| crystal | symmetry | theory | result |
|---|---|---|---|
| tetragonal AlRu₅Ge₄ | #123 | DFT-r2SCAN | calculated band gap 0.00 eV |
| C12H8Cl2CuN4 | P21/c | r2SCAN+rVV10 shifted to the HSE06 gap | refractive index at long wavelengths 1.79; electronic permittivity 3.19; refractive index at 589 nm 1.83; birefringence at long wavelengths 0.284; birefringence at 589 nm 0.304; Abbe number 27 |
| Ca2PdGe3 | P6/mmm | DFT-r2SCAN | field gradient Vzz (Pd) 13.7 ×10²¹ V/m²; field gradient's asymmetry (Pd) 0.00; quadrupole coupling size (Pd) 219 MHz; highest NQR line (Pd) 65.6 MHz; field gradient Vzz (Ge) -5.20 ×10²¹ V/m²; field gradient's asymmetry (Ge) 0.60 |
| monoclinic Co₂VO₇P | #8 | r2SCAN+U | site moments (Co) 2.59 μB; site moments (V) 0.10 μB |
| tetragonal In₅Nb₂ | #127 | DFT-r2SCAN | calculated band gap 0.00 eV |
| Sr4Au9In13 | P-6m2 | DFT-r2SCAN | formation energy -0.56 eV/atom |
| monoclinic PdIr₃Si₄ | #6 | DFT-r2SCAN | elastic constant (C44) 118 GPa; elastic constant (C55) 113 GPa; elastic constant (C66) 86.2 GPa; elastic constant (C15) 3.4 GPa; elastic constant (C25) 5.5 GPa; elastic constant (C35) 3.6 GPa |
| cubic W₄SrO₁₂ | #229 | r2SCAN+U | unscreened plasma energy of free electrons 4.26 eV; lowest plasmon 1.99 eV; width of clear window above plasmon 1.53 eV; plasmonic quality −ε1/ε2 at 633 nm 0.77; sunlight absorbed by an opaque piece 43 %; daylight through a 10 nm film 98 % |